First-principles data

## Rb2SrI3Br [Immm]
r²SCAN shifted to the HSE06 gap + SOC results
refractive index at 589 nm (along a): 1.74
refractive index at 589 nm (along b): 1.76
refractive index at 589 nm (along c): 1.77

## Pt2ZrSi [Cmcm]
r2SCAN meta-GGA results
electrons per atom (filled shells, Pt 5d): 8.9
band centre from the Fermi level (filled shells, Pt 5d): -4.43 eV
electrons per atom (filled shells, Zr 4d): 3.0
band centre from the Fermi level (filled shells, Zr 4d): -3.18 eV
electrons per atom (filled shells, Si 3p): 3.0
band centre from the Fermi level (filled shells, Si 3p): -4.95 eV